DFT-LDA predicts that In5NP3As in R3m has a ΔH_f of -0.1 eV/atom.

SevenNet-l3i5 (machine-learned potential) predicts that In4AsBi3 in R3m has a ΔH_f of 0.0 eV/atom.

DFT (r2SCAN) predicts that B20 CoSi in P213 has a ΔH_f of -0.5 eV/atom. As measured, it has a formation enthalpy of -100 kJ/mol (298 K).

DFT (r2SCAN) gives Zn3BeS4 in P-43m a ΔH_f of -1.0 eV/atom.

RPA@PBEsol gives Co3ScB in Pm-3m (remark: doubtful: it includes the strain energy of another functional's geometry) a ΔH_f of -0.3 eV/atom.

DFT (PBEsol) predicts that Ti2TaAl3 in Pmmm has a ΔH_f of -0.4 eV/atom.

DFT (r2SCAN) gives AuTi2 in I4/mmm a ΔH_f of -0.4 eV/atom.

PET-OMat-S (machine-learned potential) predicts that Sc3As2 in R-3m has a ΔH_f of -1.0 eV/atom.

hybrid DFT (HSE06) predicts that TaAg2In in F-43m (remark: doubtful: it includes the strain energy of another functional's geometry) has a ΔH_f of 0.5 eV/atom.

hybrid DFT (HSE06) predicts that CaAs2O6 in C2/m has a ΔH_f of -1.7 eV/atom.

OFR2 gives InAg6Sb in P-6m2 (remark: doubtful: it includes the strain energy of another functional's geometry) a ΔH_f of 0.0 eV/atom.

DFT (PBEsol) predicts that Ni5CuLi2 in I4/mmm has a ΔH_f of 0.1 eV/atom.

hybrid DFT (HSE06) predicts that CaY2O4 in Fd-3m has a ΔH_f of -3.5 eV/atom.

DFT-LDA gives Zn2AuPtSr2Si4 in C222 (remark: doubtful: it includes the strain energy of another functional's geometry) a ΔH_f of -0.6 eV/atom.

MACE-MPA-0 (machine-learned potential) gives ZnLi2GeTe4 in I-42m a ΔH_f of -0.5 eV/atom.

DFT (PBEsol) gives BiBa4Te2I in I4/mmm a ΔH_f of -1.6 eV/atom.